aqueous cleavage of the Si-O bond of Si(OH)₂-O in the ring Si(OH)₂O(SiH₂O)₃ (a cluster model of SiO₂) by H₂PO₄⁻, microsolvated by 3 extra waters, 1 mol/L etchant, associative route; B3LYP-D4/C-PCM (remark: this method missed its lab check); G(top) − G(bottom) at 25 °C for the two points that set the ωB97M-V barrier: 69.9 kJ mol⁻¹
the aqueous cleavage of the Si-O bond of Si(OH)3-OPO(OH)2 (a cluster model of phosphosilicate glass) by water (helped by NH3), 3 further explicit waters, etchant at 1 mol/L, associative path; B3LYP-D4/C-PCM (remark: this method missed its lab check); G(top) − G(bottom) at 25 °C for the two points that set the ωB97M-V barrier: 65.2 kJ mol⁻¹
Si(OH)F₂-CH₂SiH₃ Si-C bond oxidation by aqueous H₂SO₅, cluster model of SiC or SiCO, extra explicit H2O: 3, etchant: 1 M and preassociated, oxidation: multistep; B3LYP-D4/C-PCM (remark: this method missed its lab check); G(top) − G(bottom) at 25 °C for the two points that set the ωB97M-V barrier: 115.4 kJ mol⁻¹
the aqueous cleavage of the Ga-Sb bond of Ga(OH)2(H2O)-SbH2 (a cluster model of GaSb) by HBr, 3 further explicit waters, etchant at 1 mol/L, its parts already together, a path on which the metal first binds the new group; B3LYP-D4/C-PCM (remark: this method missed its lab check; the metal has fewer neighbors than in many solids, so may react far more easily than its film; the metal may hold too few waters; ωB97M-V's barriers on metals are below measured ones); G(top) − G(bottom) at 25 °C for the two points that set the ωB97M-V barrier: 104.0 kJ mol⁻¹
HF₂⁻-mediated Si–Ge bond scission in the SiGe model cluster Si(GeH₃)(SiH₃)(OH)-GeH₃ in water, microsolvated by 3 extra waters, 1 mol/L etchant, associative route; B3LYP-D4/C-PCM (remark: this method missed its lab check; ωB97M-V's barriers for Ge and SiGe are far above those from measured etch rates); G(top) − G(bottom) at 25 °C for the two points that set the ωB97M-V barrier: 64.6 kJ mol⁻¹
aqueous InCl₂(H₂O)-NHIn(OH)₂(H₂O) + H₃PO₄ reaction (In–N cleavage, InN cluster model), explicit solvation by 3 further H2O, 1 mol dm⁻³ etchant, mechanism in which the metal first coordinates the new ligand; B3LYP-D4/C-PCM (remark: this method missed its lab check; the metal has fewer neighbors than in many solids, so may react far more easily than its film; the metal may hold too few waters; ωB97M-V's barriers on metals are below measured ones; forms with a further bridge, which can be much lower, were left out); G(top) − G(bottom) at 25 °C for the two points that set the ωB97M-V barrier: 76.6 kJ mol⁻¹